Simulation summary

[DFT (r2SCAN)] BaPt3O4 (#223): bulk modulus B = 184 GPa
[r²SCAN+U] double perovskite La2MnTiO6: bulk modulus B = 159 GPa
[DFT (r2SCAN)] Ni5SbSe2 (#139): bulk modulus B = 39 GPa
[DFT (r2SCAN)] KFeCrV2O8(OH) (#11): bulk modulus B = 68 GPa
[DFT (r2SCAN)] BaFePdAs2 (#156): bulk modulus B = 68 GPa
[DFT (r2SCAN)] NaFePd6 (#225): bulk modulus B = 148 GPa
[r²SCAN+rVV10] ZrSn2O4 (#139): bulk modulus B = 75 GPa
[r²SCAN+U+rVV10] Cu3O2F2 (#14): bulk modulus B = 118 GPa
[DFT (r2SCAN)] Co2SiO4 (I-42d): bulk modulus B = 138 GPa; vs experiment: Co2SiO4 (phase not stated): bulk modulus = 148.2 GPa (300 K, adiabatic, isotropic average)
[DFT (r2SCAN)] Zn3Fe2SiS8 (P21): bulk modulus B = 47 GPa
[r²SCAN+rVV10] SbAsSe3 (#144): bulk modulus B = 16 GPa
[DFT (r2SCAN)] Fe3Ni2Cu3 (#123): bulk modulus B = 177 GPa
[DFT (r2SCAN)] BaBeB5 (#99): bulk modulus B = 122 GPa
[DFT (r2SCAN)] orthorhombic barium plumbate: bulk modulus B = 117 GPa
[r²SCAN+U] NiFe3O5F (#5): bulk modulus B = 192 GPa
[DFT (r2SCAN)] Ti5BAs3 (#193): bulk modulus B = 157 GPa